Computed values

When the gas-phase EI fragmentation CFI + e⁻ → [CF]⁺ + I + 2e⁻ is calculated with ωB97M-V//ωB97X-D3(BJ), the 0 K thermochemical threshold energy is 10.95 eV. When the reaction C6H13S* → C6H13* + S* at a full inhibitor layer of hexanethiol (bound by HexSH → C6H13S* + ½ H2; 5.7 per nm²) on bare Ru(0001) (1.57 nm² cell) is calculated with transition-state theory on r²SCAN+rVV10 (remark: this method missed its lab check on layers' densities and losses), the Ea(forward, 250 °C) in the Arrhenius rate law is 0.76 eV, the decadic logarithm of the prefactor k0 (in s⁻¹) for the forward step at 250 °C is 13.2, the log10 of the forward rate constant in s⁻¹ at 250 °C is 5.9 and the log10 of the site-normalised forward rate (s⁻¹) at 250 °C, reverse step neglected is 5.9. When the band of the antisymmetric Hf-Cl stretch of Cl bonded to Hf (2 modes per cell) at the reacting site after the step HfCl4 → HfCl3* + Cl* on pristine Al(111) (1.1 nm² surface cell) is calculated with rev-vdW-DF2 (remark: the product may have lower forms), the ⟨d⟩ of the stretching bonds is 2.345 Å. We ran HSE06 on r²SCAN+rVV10 geometries on monoclinic (P21/c) ZrO2 with Mg on 3.12% of the cation sites and compensating vacancies on 1.56% of the O sites (clamped to the polar phase's (001) plane at 0% biaxial strain, in its own lowest orientation, one quasi-random Zr31MgO63 cell) (remark: not checked against measurements) and found that its offset of the highest occupied level from that of the polar Pca2_1 film, aligned at the anions is -0.09 eV and its conduction-band-minimum shift from the polar Pca21 film's value, anion-aligned is -0.07 eV. We ran r²SCAN with HSE06 band edges on a Co atom occupying an In lattice site (CoIn) in hexagonal InN (remark: a further charge may be stable; this method missed its lab check) and found that its lower limit of the stable charge states is 0.00 e. We ran HSE06 (relaxed in HSE06) on fluorine substituting for oxygen in amorphous indium gallium zinc oxide (In:Ga:Zn = 3:2:1) (at an O site with original bond lengths of 1.86 and 1.95 Å (Ga–O) and 2.15 Å (In–O)) (remark: a learned potential made the glass; not checked against measurements; one site in one model; includes a lasting rearrangement of the glass) and found that its energy of the oxygen vacancy filling reaction with half a molecule of F2 (defect charge 0 unfilled and +1 filled, Fermi level at the conduction band minimum, negative if favoured) is -5.02 eV and its energy of the oxygen vacancy filling reaction with half a molecule of F2 (defect charge +2 unfilled and +1 filled, Fermi level at the conduction band minimum, negative if favoured) is -4.50 eV. When the anatase polymorph of TiO2 with 1 O-site vacancy and substitution of 2 Ti by Dy per 8 formula units (relaxed to zero stress, lowest-energy configuration sampled, SG P1) is calculated with HSE06 on r²SCAN+rVV10 geometries (remark: not checked against measurements; the anatase cell is probably only metastable; the anatase cell is partly reconstructed; 4f levels left out), the theoretical energy gap is 4.47 eV. We ran B2GP-PLYP-D3(BJ)//ωB97X-D3(BJ) on dissociative ionization of gaseous MgBr(NH2) into Mg(NH2) + Br⁺ + 2 e⁻ by electron impact (remark: not checked against measurements) and found that its 0 K thermochemical threshold energy is 15.86 eV. We ran DFT (LDA) on wurtzite GaN with Sc on 50% of the cation sites, with the dopants confined to every second basal plane (stress-free, Ga24Sc24N48 cell, uniform polarization reversal through the layered hexagonal structure) and found that its switched charge density along c divided by two (Ps) is 108.4 μC/cm2. We ran r²SCAN+rVV10 on an antiparallel bilayer of H-MoTe2 in AbA CbC stacking (sites lettered from the bottom, anions in capitals) and found that its van der Waals gap (distance between facing atomic planes) is 3.714 Å, its interlayer shear mode frequency in the rigid-layer approximation is 9.1 1/cm and its interlayer breathing mode of rigid layers is 21.3 1/cm. We ran HSE06-D3(BJ)//r²SCAN+rVV10 on the reaction N-H* + PH2(tBu) → N-PH2* + isobutane (PH2(tBu) = (tert-butyl)phosphine) on non-crystalline Si3N4 with 4.3 surface NH2 and 4.3 surface NH per square nanometer (surface cell area 1.16 nm²) (remark: not checked against measurements; its edge-sharing tetrahedra may be unusually reactive; one patch of a glass that a learned potential made; the slab has a lower form) and found that its energy of the adsorbed products relative to the separated reactants is -0.67 eV, its net reaction energy with reactants and products at infinite separation is -0.29 eV, its energy of the separated products relative to the separated reactants, with surface annealing is -0.43 eV and its byproduct desorption energy, E_des is 0.38 eV. When the gas-phase ligand exchange NbBr5 + AlI3 → NbBr4I + AlBrI2 is calculated with ωB97X-D3(BJ), the distance between the Nb and Br atoms of the reacting bond in the first reactant is 2.45 Å, the MBO(Nb–Br) for the reacting bond in the first reactant is 1.16, the Hirshfeld partial charge on the Nb atom of the first reactant is 0.61 e, the length of the aluminum–iodine bond that reacts in the second reactant is 2.43 Å, the Mayer bond order in reactant 2 of the Al–I bond involved in the reaction is 1.29 and the Hirshfeld charge on Al in the second reactant is 0.35 e. When the reaction HfCpCl3 → C5H4Cl3Hf* + H* (by C-H scission, with the H going to the surface's N; HfCpCl3 = trichloro(cyclopentadienyl)hafnium) on clean (100) surface of TiN (surface cell area 1.16 nm²) is calculated with r²SCAN+rVV10 (remark: this method missed its lab check on barriers), the activation energy from the adsorbed state is 1.00 eV and the ETS relative to the separated reactants is -1.63 eV. When CH3 on the silicon-terminated PtSi(011) surface, Miller index referred to axes b < a < c is calculated with r²SCAN+rVV10//rev-vdW-DF2 (remark: the same calculation in rev-vdW-DF2 missed its lab check), the E_ads (negative if bound) is -3.08 eV and the formation energy relative to CH4(g) and H2(g) is -0.73 eV. When wz-AlN with Y on 8.33% of all cation sites, ordered into alternate cation layers along c (Al44Y4N48 supercell, zero stress, monodomain) is calculated with DFT-r2SCAN (remark: the same calculation in r2SCAN+rVV10 missed its lab check), the d33 is 6.2 pm/V, the d31 is -2.6 pm/V, the d15 is -3.3 pm/V and the d33,f with in-plane substrate clamping, along c is 4.54 pm/V. We ran LAK on r²SCAN geometries on an O atom (bonded to 2 In, 1 Ga and 1 Zn; to 2 In and 1 Ga without the defect; 3.92 Å from the defect) at interstitial H (charge -1; as a hydroxyl; nearest metals Zn at 2.3 Å, Zn at 2.6 Å, Zn at 2.6 Å, In at 2.7 Å and Zn at 2.9 Å) in a-InGaZnO4 (cooling rate 3 K/ps) (remark: such values missed their lab check; a learned potential made the glass; metals trap two of the electrons, and in HSE06 such forms are almost never as stable as charge +1; includes a lasting rearrangement of the glass) and found that its NQCC C_Q for ¹⁷O is 2.74 MHz.